| formula | space group | system | method | result |
|---|---|---|---|---|
| ordered Sc₀.₄In₀.₄Al₀.₂N | R3m | at a pressure of 8 GPa | DFT-r2SCAN | calculated band gap 2.2 eV |
| Ru₅Ti | Cmmm | - | DFT-PBEsol | volume 14 Å³ per atom |